Calculated properties

Al12W (Im-3, cubic), titanium on the aluminum site, 8.33% Ti doping; r²SCAN; a 7.559 Å; average bond length at the dopant site (11 nearest neighbors) 2.816 Å; relative change in volume per atom 0.773 %
BaMg2S3 (Immm); r²SCAN; mean atomic volume 23.1 A^3/atom
In2YBa (P4/mmm, tetragonal), (110) surface, 8.3 Å thick film; DFT-LDA; mean density of states in a window of roughly ±0.2 eV centred on EF 0.693 states/eV per atom
Hg2NBr (bromide of Millon's base) (P63/mmc, hexagonal), tellurium on the bromine site (6-fold site), site fraction 1/8; WC; total magnetization of the cell 0.993 μ_B; maximum local spin moment 0.728 μ_B
CuCo2Ti3 (P4/mmm, tetragonal), (110) surface, 6.3 Å thick film; SOGGA (remark: doubtful: it includes the strain energy of another functional's geometry); E_surf 2.09 J/m²
AlB2-type ScB2 (P6/mmm), W substituting for Sc, 1 in 8; HSE (remark: doubtful: it includes the strain energy of another functional's geometry); substitution energy E_sub 0.27 eV
Cs2KInBr4 (I4/mmm); PET-OMAD-S (machine-learned potential); mean atomic volume 41.1 A^3/atom
AlAg5 (P4/mmm, tetragonal), neutral silver vacancy (site 3 of 3), periodic cell with 24 atoms; r²SCAN; mean density of states in a window of roughly ±0.4 eV centred on EF 0.288 states/eV per atom
TbH2O2Cl (P21/m, monoclinic), (010) surface, 3.6 Å thick film; HLE17 (remark: not the ground state); maximum local spin moment 5.615 μ_B
Ga4Rh (P-421c, tetragonal), (110) surface, 10.5 Å thick film; HSE (remark: doubtful: it includes the strain energy of another functional's geometry); E_surf 0.77 J/m²
CoPS (cobalt phosphosulphide) (Pmn21, orthorhombic), neutral phosphorus vacancy, 24-atom cell, chemical potentials of the pure elements; r²SCAN; formation enthalpy 3.32 eV
WV3 (Fm-3m, cubic), neutral tungsten vacancy, W-rich limit, 32-atom supercell; PET-OMat-S (machine-learned potential); formation enthalpy 3.10 eV
FeIn7Pt4 (Amm2, orthorhombic), middle impurity pair; HSE; mean density of states in a window of roughly ±0.4 eV centred on EF 0.354 states/eV per atom; spin polarization near EF -13.79 %; total magnetization of the cell 7.221 μ_B; maximum local spin moment 3.646 μ_B
IrRh2In3 (Cmmm), (010) surface, 6.6 Å film; HSE; calculated bandgap 0.00 eV
MgSrSe2 (R-3m, rhombohedral), lutetium on the strontium site, site fraction 1/7; HSE; calculated max. energy gap near EF 3.037 eV; calculated HOMO-LUMO energy gap ΔEHL 0.000 eV
YBiO4 (P2/c), (001) surface, 5.4 Å film; HISS; electron affinity (EA) 5.16 eV
In6N3PAs2 (Cm, monoclinic), neutral indium vacancy (site 6 of 6), 36-atom cell, chemical potentials of the pure elements; r²SCAN; formation enthalpy 2.81 eV
InCoTiS3 (P21/m), Pt substituting for Ti, 1 in 6; PBEsol+DMFT; maximum PM-phase persistent d-shell moment 0.628 μ_B; highest instantaneous on-site magnetic moment of the d electrons 1.540 μ_B
Ga2Cs2As2O (C2/m, monoclinic); GGA-PBEsol; ΔHf -0.86 eV atom⁻¹
K2S2O5 (P21/m), neutral K vacancy (site 2 of 2), 36-atom cell; HISS; calculated max. energy gap near EF 4.126 eV; calculated HOMO-LUMO energy gap ΔEHL 0.034 eV; total magnetization of the cell 1 μ_B; maximum local spin moment 0.118 μ_B
W4NbTa2 (Cm, monoclinic); r²SCAN+D3(BJ); mean density of states in a window of roughly ±0.4 eV centred on EF 0.627 states/eV per atom
ZnRh2Y2 (Immm, orthorhombic), aluminum on the zinc site, 25% Al doping; r²SCAN+D3(BJ)-ATM; mean density of states in a window of roughly ±0.4 eV centred on EF 0.484 states/eV per atom
Sn2CuAu (P-1, triclinic), platinum on the gold site (site 1 of 2), site fraction 1/6; r²SCAN; substitution energy E_sub -1.00 eV
WV2Si2 (P4/mbm, tetragonal); GGA-PBEsol; mean density of states in a window of roughly ±0.4 eV centred on EF 0.798 states/eV per atom
SrPt4Ga2 (P42/mnm), (001) surface, 10.0 Å film; HSE; work function 4.14 eV
alpha-nickel(II) molybdate (C2/m, monoclinic), chromium on the nickel site (site 2 of 2), site fraction 1/4; r²SCAN (remark: doubtful); maximum local spin moment 2.388 μ_B
Co6Ir (P-6m2, hexagonal); GGA-PBEsol; elastic stiffness c13 130.8 GPa; elastic stiffness c33 438.9 GPa; elastic stiffness c44 108.0 GPa; maximum local spin moment 1.675 μ_B; VRH Poisson's ratio 0.284
GaAl5P6 (P-4m2), neutral Ga-on-Al antisite (site 3 of 3), 48-atom cell, from the pure elements; GGA-PBEsol; formation enthalpy 0.35 eV
Pt2SnHfSe8 (P2/m, monoclinic), vanadium on the hafnium site, site fraction 1/4; DD-r²SCANH; calculated max. energy gap near EF 0.431 eV; maximum local spin moment 1.923 μ_B
Au8CuGe2 (C2/m), neutral Cu-on-Ge antisite, 33-atom cell; WC; mean density of states in a window of roughly ±0.4 eV centred on EF 0.292 states/eV per atom
ScYSe2 (R3m, rhombohedral), (11-20) surface, 9.6 Å thick film; HSE; calculated bandgap 0.00 eV
RuNi2Cu (R3m), (11-20) surface, 5.1 Å film; GGA-PBEsol; E_surf 2.61 J/m²